DFT results

When the (30-31) surface of Sc3Sn (space group P63/mmc) is calculated with DFT-r2SCAN, the vacuum work function is 3.57 eV. When BeFeTe2 (space group P-4m2) is calculated with r²SCAN+rVV10, the volume per atom is 24.8 Å³/atom. When RbLiS (space group P4/nmm, No. 129) is calculated with DFT-HSE06, the calculated minimum direct energy gap is 4.03 eV. When the (411) surface of Y12Ni6Pb (space group Im-3) is calculated with DFT-r2SCAN, the surface energy is 1.24 J/m2. We ran r²SCAN+rVV10 on PdAuO2 (space group C2/m, No. 12) and found that its magnetic moment per atom is 0.00 Bohr magnetons per atom. When elpasolite-type Cs2AgInF6 is calculated with a photovoltaic cell's simulation (drift-diffusion, with HSE06's gap and AMSET on r²SCAN's bands), the photovoltaic efficiency η under lamplight is 0 %. We ran r²SCAN+U on ZnMnS2(10-10) surface (space group P3m1, No. 156) and found that its surface energy is 0.53 J/m2. When Y2NiGe (space group P21/m) is calculated with DFT-r2SCAN, the volume per atom is 21.7 Å³/atom.